First-principles data

(2+/+) half-cell of aqueous [NiCl(H₂O)₅] by ωB97M-V/C-PCM//B3LYP-D4 with no outer waters and a literature proton hydration energy (remark: the same calculation in ωB97M-V/SMD missed its lab check; spin-contaminated) => standard electrode potential vs SHE 3.67 V
aqueous half-reaction [VOF₃(H₂O)]⁻ + H₂O + H⁺ + e⁻ → [VF₃(OH)(H₂O)₂]⁻ by ωB97M-V/SMD//B3LYP-D4 with 12 explicit outer waters (remark: the method's mean absolute error on like measurements is 0.19 V) => standard electrode potential vs SHE 0.50 V
aqueous [Cu(C₂H₆O₂)(H₂O)₅]²⁺/[Cu(C₂H₆O₂)(H₂O)₂]⁺ couple with release of 3 H₂O, ligand, in any protonation state: ethylene glycol by ωB97M-V/SMD//B3LYP-D4 with 12 explicit outer waters (remark: the method's mean absolute error on like measurements is 0.19 V; a species often fell apart among outer waters) => standard electrode potential vs SHE 0.23 V
reduction half-reaction of [Cu(C₆H₅O)(H₂O)₅]⁺ in aqueous solution, [Cu(C₆H₅O)(H₂O)₅]⁺ + e⁻ → [Cu(C₆H₅O)(H₂O)] + 4 H₂O, ligand, in any protonation state: phenolate by LC-ωPBE-D3(BJ)/SMD//B3LYP-D4 with no outer waters and a literature proton hydration energy (remark: the same calculation in ωB97M-V/SMD missed its lab check; the method's mean absolute error on like measurements is 0.44 V) => standard electrode potential vs SHE 0.78 V
the aqueous half-reaction [VO2F(OH)]⁻ + H2O + e⁻ ⇌ [VOF(OH)3]²⁻ by LC-ωPBE-D3(BJ)/SMD//B3LYP-D4 with no outer waters and a literature proton hydration energy (remark: the same calculation in ωB97M-V/SMD missed its lab check; the method's mean absolute error on like measurements is 0.44 V) => standard electrode potential vs SHE -0.45 V
aqueous [Cu(C₇H₆N₂)(H₂O)₅]²⁺/[Cu(C₇H₆N₂)(H₂O)₂]⁺ couple with release of 3 H₂O, ligand, in any protonation state: benzimidazole by PBE0-D3(BJ)/SMD//B3LYP-D4 with no outer waters and a literature proton hydration energy (remark: the same calculation in ωB97M-V/SMD missed its lab check; the method's mean absolute error on like measurements is 0.38 V) => standard electrode potential vs SHE 0.71 V
aqueous half-reaction [Fe(C10H12N2O8)(H2O)]⁻ + e⁻ ⇌ [Fe(C10H12N2O8)]²⁻ + H2O, ligand, in any protonation state: ethylenediaminetetraacetate by LC-ωPBE-D3(BJ)/SMD//B3LYP-D4 with no outer waters and a literature proton hydration energy (remark: the same calculation in ωB97M-V/SMD missed its lab check; the method's mean absolute error on like measurements is 0.44 V) => standard electrode potential vs SHE 0.36 V
aqueous half-reaction [SnCl2(H2O)4]²⁺ + 2 e⁻ ⇌ [SnCl2(H2O)] + 3 H2O by ωB97M-V/SMD//B3LYP-D4 with 12 explicit outer waters (remark: the method's mean absolute error on like measurements is 0.19 V) => standard electrode potential vs SHE 0.17 V